Calculated properties

compound & case & theory & remark & result \\
\hline
bare TaN(100) (cubic, distorted) & tetraisopropoxohafnium adsorbed, 1.54 nm² cell, gas at 10 Pa & transition-state theory on optB88-vdW//r2SCAN+rVV10 & not checked against measurements; a structure isn't fully relaxed; its electronic state is in doubt; the ideal slab's distortion is peculiar to this cell & common logarithm of the fraction of sites occupied by the intact molecule at equilibrium at 250 °C, disregarding reactions 0.0 \\
aminated monoclinic HfO2(001), with 3.8 bridging NH2 and 3.8 bridging OH per nm² & reaction O-H* + MoOCl4 → O-MoOCl3* + HCl, 1.06 nm² cell, gas at 10 Pa & transition-state theory on HSE06-D3(BJ)//r2SCAN+rVV10 & r2SCAN+rVV10 missed its lab check on sticking probabilities; a higher saddle may lie on the way; an unconfirmed saddle; from a constrained structure, not a true saddle; the slab has a lower form; with estimated vibrations & Arrhenius activation energy at 250 °C, relative to the adsorbed state 0.29 eV; log k (base 10, k in s⁻¹) for the surface reaction from the adsorbed state at 250 °C 10.0; log10 γ (γ = reaction probability per collision) at 250 °C 0.0 \\
clean cobalt (0001) surface & reaction Hf(NMe2)4 → C8H23HfN4* + H* (by C-H scission; Hf(NMe2)4 = tetrakis(dimethylamido)hafnium) at a full inhibitor layer of butanal (bound by butanal → C4H7O* + ½ H2; 6.1 per nm²), 1.47 nm² cell, gas at 10 Pa & transition-state theory on rev-vdW-DF2//r2SCAN+rVV10 & not checked against measurements; a structure isn't fully relaxed; from a constrained structure, not a true saddle; the final products' energy is unknown; the inhibitors move aside, over an unknown barrier; with estimated vibrations & log10 of the net turnover frequency in s⁻¹ at 150 °C, neglecting competing reactions -64.4; log10 of the net turnover frequency in s⁻¹ at 250 °C, neglecting competing reactions -53.1; log10 of the net turnover frequency in s⁻¹ at 350 °C, neglecting competing reactions -45.5 \\
clean tungsten (110) surface & MoF6 adsorbed on a full inhibitor layer of ethanol (bound by EtOH → C2H5O* + ½ H2; 6.7 per nm²), less one molecule per cell,, 1.48 nm² cell & r2SCAN+rVV10 & not checked against measurements; the adsorbed precursor is ionized, so this holds only at about one per cell; the reference layer relaxed to a lower form & non-dissociative adsorption energy (negative if bound) -2.08 eV \\
clean TiN(100) & reaction C6H5S* + H2 → PhSH + H* at a full inhibitor layer of benzenethiol (bound by PhSH → C6H5S* + ½ H2; 2.8 per nm²), 1.78 nm² cell & rev-vdW-DF2//r2SCAN+rVV10 & r2SCAN+rVV10 missed its lab check on layers' densities and losses; other bonds change too & ΔE$_{rxn}$ (separated reactants → separated products) 2.08 eV; gaseous product desorption energy 1.38 eV \\
Si(100)-(2×1), with one H on each dimer atom & reaction Si-H* + Hf(MeCp)2Me(OMe) → Si-OMe* + HfH(MeCp)2Me (Hf(MeCp)2Me(OMe) = methoxo(methyl)bis(methylcyclopentadienyl)hafnium), 1.18 nm² cell, gas at 10 Pa & transition-state theory on optB88-vdW//r2SCAN+rVV10 & r2SCAN+rVV10 missed its lab check on sticking probabilities; a higher saddle may lie on the way; an unconfirmed saddle; from a constrained structure, not a true saddle & log k (base 10, k in s⁻¹) for the surface reaction from the adsorbed state at 250 °C -3.4 \\
clean copper (100) surface & bis(ethylcyclopentadienyl)ruthenium adsorbed, 1.01 nm² cell & transition-state theory on optB88-vdW//r2SCAN+rVV10 & not checked against measurements; crowded by its periodic images & Arrhenius desorption activation energy of the intact molecule at 250 °C 0.97 eV; log10 of the molecular desorption rate constant in s⁻¹ at 150 °C 5.5; log10 of the molecular desorption rate constant in s⁻¹ at 250 °C 7.8; log10 of the molecular desorption rate constant in s⁻¹ at 350 °C 9.2; log10 of the molecular desorption rate constant in s⁻¹ at 450 °C 10.3 \\
methylated a-SiO$_2$ (SiOCH model) with 2.8 Si-CH$_3$ and 1.4 OH per nm² & reaction O-H* + SiH(NMe2)3 → O-SiH(NMe2)2* + HNMe2 (SiH(NMe2)3 = tris(dimethylamino)silane) at a full inhibitor layer of (dimethylamino)trimethylsilane (bound by SiMe3(NMe2) + H* → SiC3H9* + C2H7N; 0.7 per nm²), 1.45 nm² cell, gas at 10 Pa & transition-state theory on HSE06-D3(BJ)//r2SCAN+rVV10 & not checked against measurements; one patch of a glass that a learned potential made; the slab may have a lower form; with estimated vibrations & log10 of the net turnover frequency in s⁻¹ at 150 °C, neglecting competing reactions -20.6; log10 of the net turnover frequency in s⁻¹ at 250 °C, neglecting competing reactions -17.3; log10 of the net turnover frequency in s⁻¹ at 350 °C, neglecting competing reactions -15.0 \\
OH-terminated a-WO$_3$ (4.1 OH/nm²) as a model for tungsten native oxide & HfCl4 adsorbed on a full inhibitor layer of 3-hexyne (bound by hexyne + H* → C6H11*; 2.7 per nm²), 1.46 nm² cell, gas at 10 Pa & transition-state theory on optB88-vdW//r2SCAN+rVV10 & not checked against measurements; one patch of a glass that a learned potential made; with estimated vibrations & common logarithm of the fraction of sites occupied by the intact molecule at equilibrium at 250 °C, disregarding reactions -7.5 \\
bare Ru(0001) & tris(acetylacetonato)ruthenium adsorbed on a full inhibitor layer of aniline (bound by aniline → C6H6N* + ½ H2; 1.9 per nm²), 1.57 nm² cell & transition-state theory on rev-vdW-DF2//r2SCAN+rVV10 & not checked against measurements; it binds more strongly between the inhibitors; rates may be too high at low temperature; with estimated vibrations & Arrhenius desorption activation energy of the intact molecule at 250 °C 0.77 eV; log10 of the molecular desorption rate constant in s⁻¹ at 150 °C 10.4; log10 of the molecular desorption rate constant in s⁻¹ at 250 °C 12.2 \\
Cu2O(100) with 5.6 bridging OH per nm² (a model of copper's native oxide), carrying the product of O-H* + MoO2(acac)2 → O-MoO2(acac)* + Hacac & reaction MoO2(acac)* + H2 → MoHO2* + Hacac, 1.43 nm² cell, gas at 10 Pa & transition-state theory on r2SCAN+rVV10 & not checked against measurements; the precursor's own reaction is doubtful & log10 of the desorption rate constant of the gaseous product in s⁻¹ at 250 °C 10.2; log10 γ (γ = reaction probability per collision) at 250 °C -13.2 \\
amorphous Ta$_2$O$_5$ at an OH density of 4.7 per nm² on which Ru(dmpd)2 has reacted with a surface O-H* to give O-Ru(dmpd)* and Hdmpd & H2 adsorbed, 1.27 nm² cell & rev-vdW-DF2//r2SCAN+rVV10 & not checked against measurements; one patch of a glass that a learned potential made; the precursor's own reaction is doubtful; the reference surface relaxed to a lower form; the slab has a lower form & non-dissociative adsorption energy (negative if bound) -0.35 eV \\